Computed values

reaction of HfF₄ with H₂O₂ to form Hf(OOH)F₃ and HF in the gas phase by ωB97X-D3(BJ) -> length of the reacting Hf–F bond in the first reactant 1.90 angstrom, Mayer's bond order for the reacting hafnium-fluorine bond in the first-listed reactant 0.98, Hirshfeld partial charge on the Hf atom of the first reactant 1.07 e, H–O bond length (reacting bond, second reactant) 0.97 angstrom, Mayer bond order (MBO) of the reactive H–O bond in the second reactant 0.98